the aqueous cleavage of the Ge-Si bond of GeH(SiH3)(OH)-SiH3 (a cluster model of SiGe) by OH⁻ with N(CH3)4⁺, 3 further explicit waters, etchant at 1 mol/L, its parts already together, direct path with no adduct by PBE0-D3(BJ)/SMD//B3LYP-D4 (remark: this method missed its lab check; the change with temperature is unreliable; ωB97M-V's barriers for Ge and SiGe are far above those from measured etch rates) => log₁₀(k_TST/s⁻¹) per bond (80 °C, [preassociated etchant] = 1 M) -1.4
HF/H₃O⁺ etching step that cleaves the Si-H bond of SiH₃-H in aqueous solution, microsolvated by 3 additional H2O, c(preassociated etchant) = 1 mol/L, direct path without an adduct by PBE0-D3(BJ)/SMD//B3LYP-D4 (remark: this method missed its lab check; the change with temperature is unreliable) => log₁₀(k_TST/s⁻¹) per bond (80 °C, [preassociated etchant] = 1 M) -1.9
H₃PO₄-promoted aqueous-phase hydrolysis of the Si-Ge linkage in the Si(OH)₃-GeH₃ cluster representing SiGe, 3 additional explicit water molecules, 1 M etchant, associative mechanism by ωB97M-V/C-PCM//B3LYP-D4 (remark: this method missed its lab check; the change with temperature is unreliable; ωB97M-V's barriers for Ge and SiGe are far above those from measured etch rates) => log10 of the pseudo-first-order Eyring rate constant per bond in s⁻¹ at 80 °C and 1 mol/L etchant -1.7, log10 of the pseudo-first-order Eyring rate constant per bond in s⁻¹ at 160 °C and 1 mol/L etchant -1.0
aqueous-phase rupture of the Si–Ge linkage in SiH(GeH₃)(OH)-GeH₃, a cluster mimicking SiGe, by OH⁻ in the presence of N(CH₃)₄⁺, 3 extra explicit H2O, [preassociated etchant] = 1 M, associative mechanism by PBE0-D3(BJ)/SMD//B3LYP-D4 (remark: this method missed its lab check; the change with temperature is unreliable; ωB97M-V's barriers for Ge and SiGe are far above those from measured etch rates) => log₁₀(k_TST/s⁻¹) per bond (80 °C, [preassociated etchant] = 1 M) 3.0
aqueous AlCl₂(H₂O)-NHAl(OH)₂(H₂O) + H₃PO₄ reaction (Al–N cleavage, AlN cluster model), 3 added explicit waters, c(etchant) = 1 mol/L, via initial addition of the new group to the metal by r²SCAN-D4/SMD//B3LYP-D4 (remark: this method missed its lab check; the change with temperature is unreliable; the metal has fewer neighbors than in many solids, so may react far more easily than its film; the metal may hold too few waters; ωB97M-V's barriers on metals are below measured ones; forms with a further bridge, which can be much lower, were left out) => log10 of the pseudo-first-order Eyring rate constant per bond in s⁻¹ at 80 °C and 1 mol/L etchant 5.3, log10 of the pseudo-first-order Eyring rate constant per bond in s⁻¹ at 160 °C and 1 mol/L etchant 6.8
the aqueous cleavage of the Si-O bond of Si(CH2NH2)(OH)2-OSiH3 (a cluster model of a low-k film or a silane's monolayer) by H3PO4, 3 further explicit waters, etchant at 1 mol/L, associative path by ωB97M-V/C-PCM//B3LYP-D4 (remark: this method missed its lab check; the change with temperature is unreliable) => log10 of the pseudo-first-order Eyring rate constant per bond in s⁻¹ at 80 °C and 1 mol/L etchant 5.1, log10 of the pseudo-first-order Eyring rate constant per bond in s⁻¹ at 160 °C and 1 mol/L etchant 6.4
aqueous oxidation of the Si-Si bond of SiH2-SiH2 in the ring SiH2(SiH2)4 (a cluster model of amorphous silicon) by peracetic acid, 3 extra explicit H2O, [etchant] = 1 M, multistep oxidation pathway by r²SCAN-D4/SMD//B3LYP-D4 (remark: this method missed its lab check; the change with temperature is unreliable) => log10 of the pseudo-first-order Eyring rate constant per bond in s⁻¹ at 80 °C and 1 mol/L etchant -0.7
aqueous cleavage of the Si-O bond of Si-OH at a corner of the cage Si4O6, whose other corners bear H (a cluster model of SiO2) by HF, 3 additional explicit water molecules, 1 M etchant, associative mechanism by LC-ωPBE-D3(BJ)/SMD//B3LYP-D4 (remark: this method missed its lab check; the change with temperature is unreliable) => log10 of the pseudo-first-order Eyring rate constant per bond in s⁻¹ at 80 °C and 1 mol/L etchant 4.5
H₃O⁺-mediated Si–N hydrolysis in the SiN_x cluster model SiF₃-N(SiH₃)₂ in aqueous acid, 6 additional explicit water molecules, 1 M etchant, associative mechanism by ωB97M-V/C-PCM//B3LYP-D4 (remark: this method missed its lab check; the change with temperature is unreliable; probably too high, as the hydronium must stay beside the bond; ωB97M-V's Si-N barriers are far below those from measured etch rates) => log10 of the pseudo-first-order Eyring rate constant per bond in s⁻¹ at 80 °C and 1 mol/L etchant 3.3, log10 of the pseudo-first-order Eyring rate constant per bond in s⁻¹ at 160 °C and 1 mol/L etchant 3.0
aqueous-phase Si–H bond scission by H2O with NH₃ assistance in the Si model cluster Si(SiH₃)(OH)₂-H, 3 additional explicit water molecules, 1 M etchant, associative mechanism by LC-ωPBE-D3(BJ)/SMD//B3LYP-D4 (remark: this method missed its lab check; the change with temperature is unreliable) => log10 of the pseudo-first-order Eyring rate constant per bond in s⁻¹ at 80 °C and 1 mol/L etchant 1.0
the aqueous cleavage of the Si-N bond of Si(NH2)3-NH2 (a cluster model of silicon nitride) by water, 6 further explicit waters, in pure water, associative path by LC-ωPBE-D3(BJ)/SMD//B3LYP-D4 (remark: this method missed its lab check; the change with temperature is unreliable; ωB97M-V's Si-N barriers are far below those from measured etch rates) => log10(k_Eyring/s⁻¹) per bond at 80 °C in pure water 2.1, log10(k_Eyring/s⁻¹) per bond at 160 °C in pure water 2.5
the aqueous cleavage of the Si-O bond of Si(OH)3-OH by acid hydrolysis with H3O⁺, no further explicit waters, etchant at 1 mol/L, associative path by DLPNO-CCSD(T)/CBS//B3LYP-D4 plus ωB97M-V/SMD solvation (remark: this method missed its lab check; the change with temperature is unreliable; with so few waters the barrier may be far off) => log10 of the pseudo-first-order Eyring rate constant per bond in s⁻¹ at 80 °C and 1 mol/L etchant 4.9, log10 of the pseudo-first-order Eyring rate constant per bond in s⁻¹ at 160 °C and 1 mol/L etchant 5.5
oxidation of the Ge-Ge bond in the GeH(GeH₃)₂-GeH₃ cluster (a model for germanium) by CH3C(O)OOH in the presence of HF in aqueous medium, 3 additional explicit water molecules, 1 M preassociated etchant, single-step oxidation by LC-ωPBE-D3(BJ)/SMD//B3LYP-D4 (remark: this method missed its lab check; the change with temperature is unreliable; B3LYP-D4 and ωB97M-V disagree, so the saddle may be misplaced; ωB97M-V's barriers for Ge and SiGe are far above those from measured etch rates) => log₁₀(k_TST/s⁻¹) per bond (80 °C, [preassociated etchant] = 1 M) -13.4
oxidation of the Si-H bond of SiH₂(SiH₃)-H by H₂O₂ in HF-containing aqueous solution, SiH₂(SiH₃)-H modelling Si, 1 mol dm⁻³ preassociated etchant, 3 further water molecules treated explicitly, oxidation in more than one elementary step by PBE0-D3(BJ)/SMD//B3LYP-D4 (remark: this method missed its lab check; the change with temperature is unreliable) => log₁₀(k_TST/s⁻¹) per bond (80 °C, [preassociated etchant] = 1 M) -7.5
the aqueous cleavage of the Si-N bond of SiF3-NHSiH3 (a cluster model of silicon nitride) by water, 4 further explicit waters, in pure water, associative path by LC-ωPBE-D3(BJ)/SMD//B3LYP-D4 (remark: this method missed its lab check; the change with temperature is unreliable; rough, as its top isn't a saddle; ωB97M-V's Si-N barriers are far below those from measured etch rates) => log10(k_Eyring/s⁻¹) per bond at 80 °C in pure water 7.5, log10(k_Eyring/s⁻¹) per bond at 160 °C in pure water 6.9
aqueous etching of the Si-C bond of SiF₃-CH₂SiH₃, a cluster model of SiC or SiCO, by a pair of HF molecules, 3 extra explicit H2O, [preassociated etchant] = 1 M, associative mechanism by r²SCAN-D4/SMD//B3LYP-D4 (remark: this method missed its lab check; the change with temperature is unreliable) => log₁₀(k_TST/s⁻¹) per bond (80 °C, [preassociated etchant] = 1 M) -7.0
aqueous TaO(OH)₂-OTaO(OH)₂ + HCl reaction (Ta–O cleavage, Ta₂O₅ cluster model), pathway with the new ligand coordinating to the metal first, 3 additional explicit waters, preformed etchant complex at 1 mol/L by r²SCAN-D4/SMD//B3LYP-D4 (remark: this method missed its lab check; the change with temperature is unreliable; rough, as its top isn't a saddle; the metal has fewer neighbors than in many solids, so may react far more easily than its film; the metal may hold too few waters; ωB97M-V's barriers on metals are below measured ones; forms with a further bridge, which can be much lower, were left out) => log₁₀(k_TST/s⁻¹) per bond (80 °C, [preassociated etchant] = 1 M) 3.5
OH⁻-mediated aqueous cleavage, with N(CH₃)₄⁺, of the Si-Si bond of SiF-Si at a cage corner, in a ten-atom silicon cluster model capped with H mimicking a (111) face, 3 extra explicit H2O, [preassociated etchant] = 1 M, associative mechanism by ωB97M-V/C-PCM//B3LYP-D4 (remark: this method missed its lab check; the change with temperature is unreliable) => log₁₀(k_TST/s⁻¹) per bond (80 °C, [preassociated etchant] = 1 M) 5.2
Si(OH)₃-NH₂ + HF reaction in water (Si–N bond breaking, silicon nitride cluster model), 6 additional explicit water molecules, 1 M etchant, associative mechanism by ωB97M-V/C-PCM//B3LYP-D4 (remark: this method missed its lab check; the change with temperature is unreliable; ωB97M-V's Si-N barriers are far below those from measured etch rates) => log10 of the pseudo-first-order Eyring rate constant per bond in s⁻¹ at 80 °C and 1 mol/L etchant 7.8
the aqueous cleavage of the Si-O bond of Si(CH3)2(OH)-OH (a cluster model of a low-k organosilicate) by OH⁻, 3 further explicit waters, etchant at 1 mol/L, associative path by ωB97M-V/C-PCM//B3LYP-D4 (remark: this method missed its lab check; the change with temperature is unreliable) => log10 of the pseudo-first-order Eyring rate constant per bond in s⁻¹ at 80 °C and 1 mol/L etchant 2.2
oxidation of the Si–Si bond in the silicon cluster model SiH(SiH₃)(OH)-SiH₃ by ClO⁻ in aqueous solution, concerted oxidation with 3 additional explicit waters, etchant concentration 1 mol L⁻¹ by PBE0-D3(BJ)/SMD//B3LYP-D4 (remark: this method missed its lab check; the change with temperature is unreliable; only the oxidant's O transfer was searched, and its Cl transfer may be much faster) => log10 of the pseudo-first-order Eyring rate constant per bond in s⁻¹ at 80 °C and 1 mol/L etchant 5.0
aqueous cleavage of the Si-O bond of Si(OH)2-O in the ring Si(OH)2O(SiH2O)3 (a cluster model of SiO2) by HO2⁻ (keeping its O-O bond), 3 additional explicit water molecules, 1 M etchant, associative mechanism by LC-ωPBE-D3(BJ)/SMD//B3LYP-D4 (remark: this method missed its lab check; the change with temperature is unreliable) => log10 of the pseudo-first-order Eyring rate constant per bond in s⁻¹ at 80 °C and 1 mol/L etchant 3.4
Si-Si bond breaking by HF in the presence of H₃O⁺ in water for silicon modeled as a SiH₂(OH)-SiH₃ cluster, 3 extra explicit H2O, [preassociated etchant] = 1 M, associative mechanism by ωB97M-V/C-PCM//B3LYP-D4 (remark: this method missed its lab check; the change with temperature is unreliable) => log₁₀(k_TST/s⁻¹) per bond (80 °C, [preassociated etchant] = 1 M) -6.5
the aqueous cleavage of the Si-Si bond of Si(SiH3)(OH)2-SiH3 (a cluster model of silicon) by HF, 6 further explicit waters, etchant at 1 mol/L, associative path by PBE0-D3(BJ)/SMD//B3LYP-D4 (remark: this method missed its lab check; the change with temperature is unreliable; rough, as its top isn't a saddle) => log10 of the pseudo-first-order Eyring rate constant per bond in s⁻¹ at 80 °C and 1 mol/L etchant 0.9